- CdSeTe2Zn2 (space group C222, orthorhombic), neutral Li in an interstitial position, 24-atom cell: DFT (PBEsol) density of states within about 0.4 eV of the Fermi level 0.207 states/eV per atom
- CrB-type nickel monoboride: DFT-LDA density of states within about 0.4 eV of the Fermi level 0.303 states/eV per atom
- IrAl3 (space group P63/mmc), Li substituting for Ir, 5.56% Li: MS-B86bl density of states within about 0.4 eV of the Fermi level 0.233 states/eV per atom
- Sc5TiRu6 (space group Cmmm), neutral Ru vacancy (next to 6 Ru, 7 Sc and 1 Ti), 36-atom cell: DFT (r2SCAN) density of states within about 0.4 eV of the Fermi level 0.709 states/eV per atom